Calculated properties

SevenNet-0 (machine-learned potential) run on As1 Lu1 Ni1 (No. 194) finished: elastic constant C44 = 28.83 GPa, Poisson's ratio (Hill average) = 0.391, longitudinal speed of sound in a polycrystal = 4.028 km/s, transverse speed of sound in a polycrystal = 1.701 km/s, elastic Debye temperature = 220.4 K
PET-OMat-S (machine-learned potential) run on CaPtGeSi2 (I4mm) finished: elastic constant C44 = 33.98 GPa, Poisson's ratio (Hill average) = 0.360, longitudinal speed of sound in a polycrystal = 4.492 km/s, transverse speed of sound in a polycrystal = 2.102 km/s, elastic Debye temperature = 265.0 K
PET-MAD-S 1.6 (machine-learned potential) run on YScCSe (P-3m1) finished: elastic constant C44 = 76.88 GPa, Poisson's ratio (Hill average) = 0.194, longitudinal speed of sound in a polycrystal = 6.287 km/s, transverse speed of sound in a polycrystal = 3.875 km/s, elastic Debye temperature = 482.8 K
PBEsol run on As1 K1 Li1 Na1 (No. 160) finished: elastic constant C44 = 6.44 GPa, Poisson's ratio (Hill average) = 0.224, longitudinal speed of sound in a polycrystal = 3.820 km/s, transverse speed of sound in a polycrystal = 2.278 km/s, elastic Debye temperature = 248.4 K
SevenNet-0 (machine-learned potential) run on Ca2 Mg1 Te3 (No. 164) finished: elastic constant C44 = 22.70 GPa, Poisson's ratio (Hill average) = 0.293, longitudinal speed of sound in a polycrystal = 3.938 km/s, transverse speed of sound in a polycrystal = 2.130 km/s, elastic Debye temperature = 225.9 K
PBEsol run on ScPtPdIn (F-43m) finished: elastic constant C44 = 73.99 GPa, Drude plasma energy (mean over directions) = 5.833 eV, resistivity times mean free path, ρλ (mean over directions) = 10.03 10⁻¹⁶ Ω m², Poisson's ratio (Hill average) = 0.384
PBEsol run on Cr4 Ga1 Pd1 S8 (No. 216) finished: elastic constant C44 = 30.79 GPa, largest spin moment on one atom = 2.598 μB, Poisson's ratio (Hill average) = 0.432
PET-MAD-S 1.6 (machine-learned potential) run on Al1 B4 N5 (No. 82) finished: elastic constant C44 = 331.1 GPa, Poisson's ratio (Hill average) = 0.202, Vickers hardness (empirical estimate) = 41.38 GPa, longitudinal speed of sound in a polycrystal = 14.48 km/s, transverse speed of sound in a polycrystal = 8.855 km/s, elastic Debye temperature = 1547 K
MACE-MPA-0 (machine-learned potential) run on Au1 Ca1 Ga6 (No. 123) finished: elastic constant C44 = 24.57 GPa, Poisson's ratio (Hill average) = 0.347, longitudinal speed of sound in a polycrystal = 3.433 km/s, transverse speed of sound in a polycrystal = 1.663 km/s, elastic Debye temperature = 203.2 K
MACE-MPA-0 (machine-learned potential) run on N1 O1 Y2 (No. 166) finished: elastic constant C44 = 96.69 GPa, Poisson's ratio (Hill average) = 0.228, longitudinal speed of sound in a polycrystal = 6.735 km/s, transverse speed of sound in a polycrystal = 4.000 km/s, elastic Debye temperature = 542.0 K
SevenNet-0 (machine-learned potential) run on Ba1 O3 Pd1 (No. 186) finished: elastic constant C44 = 13.64 GPa, Poisson's ratio (Hill average) = 0.305, longitudinal speed of sound in a polycrystal = 3.646 km/s, transverse speed of sound in a polycrystal = 1.931 km/s, elastic Debye temperature = 255.7 K
PBEsol run on Cd1 Hg2 Se1 Te2 (No. 156) finished: elastic constant C44 = 11.88 GPa, Poisson's ratio (Hill average) = 0.358, longitudinal speed of sound in a polycrystal = 2.936 km/s, transverse speed of sound in a polycrystal = 1.379 km/s, elastic Debye temperature = 144.9 K
SevenNet-0 (machine-learned potential) run on Co1 Ga3 Ni2 (No. 123) finished: elastic constant C44 = 60.99 GPa, Poisson's ratio (Hill average) = 0.411, longitudinal speed of sound in a polycrystal = 4.752 km/s, transverse speed of sound in a polycrystal = 1.843 km/s, elastic Debye temperature = 270.2 K
PET-OMat-S (machine-learned potential) run on MgAg2SiS4 (I-4) finished: elastic constant C44 = 21.82 GPa, Poisson's ratio (Hill average) = 0.357, longitudinal speed of sound in a polycrystal = 4.676 km/s, transverse speed of sound in a polycrystal = 2.205 km/s, elastic Debye temperature = 263.3 K
PET-MAD-S 1.6 (machine-learned potential) run on Cd4 S1 Se1 Te2 (No. 160) finished: elastic constant C44 = 12.89 GPa, Poisson's ratio (Hill average) = 0.349, longitudinal speed of sound in a polycrystal = 3.407 km/s, transverse speed of sound in a polycrystal = 1.641 km/s, elastic Debye temperature = 174.9 K
PET-OMat-S (machine-learned potential) run on Ge1 Mg1 N2 (No. 122) finished: elastic constant C44 = 132.0 GPa, Poisson's ratio (Hill average) = 0.264, longitudinal speed of sound in a polycrystal = 7.646 km/s, transverse speed of sound in a polycrystal = 4.332 km/s, elastic Debye temperature = 625.1 K
PET-OMat-S (machine-learned potential) run on As3 Mg4 Rb1 (No. 123) finished: elastic constant C44 = 5.86 GPa, Poisson's ratio (Hill average) = 0.245
PET-OMat-S (machine-learned potential) run on Au1 La3 N3 (No. 123) finished: elastic constant C44 = 49.30 GPa, Poisson's ratio (Hill average) = 0.283, longitudinal speed of sound in a polycrystal = 4.750 km/s, transverse speed of sound in a polycrystal = 2.614 km/s, elastic Debye temperature = 327.5 K
MACE-MPA-0 (machine-learned potential) run on Au1 Cl4 K2 (No. 123) finished: elastic constant C44 = 4.96 GPa, highest zone-centre vibration of the computed cell = 265.9 cm⁻¹, Poisson's ratio (Hill average) = 0.287, longitudinal speed of sound in a polycrystal = 2.703 km/s, transverse speed of sound in a polycrystal = 1.477 km/s, elastic Debye temperature = 154.7 K
PET-MAD-S 1.6+D3(BJ) (machine-learned potential) run on ordered Cd₀.₈Zn₀.₂Te (No. 160) finished: elastic constant C44 = 12.00 GPa, Poisson's ratio (Hill average) = 0.345, longitudinal speed of sound in a polycrystal = 3.234 km/s, transverse speed of sound in a polycrystal = 1.572 km/s, elastic Debye temperature = 163.7 K
PET-MAD-S 1.6 (machine-learned potential) run on Ga1 H1 Na1 P1 (No. 156) finished: elastic constant C44 = 19.97 GPa, Poisson's ratio (Hill average) = 0.214, longitudinal speed of sound in a polycrystal = 5.165 km/s, transverse speed of sound in a polycrystal = 3.117 km/s, elastic Debye temperature = 396.4 K
SevenNet-l3i5 (machine-learned potential) run on B2 Pb1 S6 Zr1 (No. 148) finished: elastic constant C44 = 14.12 GPa, highest zone-centre vibration of the computed cell = 834.0 cm⁻¹, Poisson's ratio (Hill average) = 0.325, longitudinal speed of sound in a polycrystal = 4.186 km/s, transverse speed of sound in a polycrystal = 2.131 km/s, elastic Debye temperature = 251.3 K
PET-OMat-S (machine-learned potential) run on K6 O1 Te2 (No. 164) finished: elastic constant C44 = 9.68 GPa, Poisson's ratio (Hill average) = 0.239, longitudinal speed of sound in a polycrystal = 3.260 km/s, transverse speed of sound in a polycrystal = 1.909 km/s, elastic Debye temperature = 194.8 K
PET-MAD-S 1.6 (machine-learned potential) run on ordered Sr₀.₅Ba₀.₅F₂ (No. 166) finished: elastic constant C44 = 32.07 GPa, Poisson's ratio (Hill average) = 0.298, longitudinal speed of sound in a polycrystal = 4.812 km/s, transverse speed of sound in a polycrystal = 2.579 km/s, elastic Debye temperature = 327.3 K